{"compound": "In-Mg-Zn-O in the amorphous phase, cation composition In:Mg:Zn = 3:1:2", "method": "DFT-r2SCAN", "remark": "a learned potential made the glass; not checked against measurements", "share of linked metal-oxygen polyhedra that share a corner [%]": 75, "share of linked metal-oxygen polyhedra that share an edge [%]": 24, "share of linked metal-oxygen polyhedra that share a face [%]": 1}